Simulation summary

At the r2SCAN+SOC level, a (001) slab of rubidium strontium tin telluride Rb2SrSnTe4 (I-42m, no. 121) (15.9 Å thick film) (remark: doubtful: it includes the strain energy of another functional's geometry) shows a surface energy γ of 0.46 J/m^2. At the PBEsol level, a (010) slab of yttrium tungsten nitride YWN3 (C2/m, no. 12) (5.3 Å thick film) shows a surface energy γ of 1.62 J/m^2. According to r2SCAN+D3(BJ)-ATM, a (100) slab of titanium tantalum germanide Ti2TaGe2 (P4/mbm, no. 127) (10.2 Å thick film) has a surface energy γ of 2.74 J/m^2. At the r2SCAN+D3(BJ)-ATM level, a (110) slab of barium magnesium germanide BaMgGe (P2_13, no. 198) (15.3 Å thick film) shows a surface energy γ of 0.71 J/m^2. At the PBEsol level, a (11-20) slab of yttrium nickel aluminum germanide YNiAl4Ge2 (R-3m, no. 166) (4.1 Å thick film) shows a surface energy γ of 1.32 J/m^2. At the PBEsol level, the (110) surface of Zr3Pd2Al (P4/mmm) (8.5 Å film) shows a surface energy γ of 1.75 J/m^2. At the HISS level, the (100) K5H4F surface (Immm, no. 71) (3.9 Å thick film) (remark: doubtful: it includes the strain energy of another functional's geometry) shows a surface energy γ of 0.29 J/m^2. At the PBEsol level, the (100) surface of PtAgCu2 (I4/mmm) (6.0 Å film) shows a surface energy γ of 1.70 J/m^2. According to PBEsol, the (001) intermetallic MgLa3Al surface (Cmcm, no. 63) (10.9 Å thick film) has a surface energy γ of 0.86 J/m^2. According to r2SCAN+SOC, the (001) intermetallic La4RuAu surface (C2/c, no. 15) (12.2 Å thick film) (remark: doubtful: it includes the strain energy of another functional's geometry) has a surface energy γ of 0.94 J/m^2. According to MACE-MPA-0 (machine-learned potential), the (11-20) intermetallic Sc4Pt2CuZn surface (R-3m, no. 166) (9.2 Å thick film) has a surface energy γ of 1.06 J/m^2. At the SevenNet-0 (machine-learned potential) level, the (001) calcium metagermanate surface (C2/c, no. 15) (5.4 Å thick film) shows a surface energy γ of 0.79 J/m^2.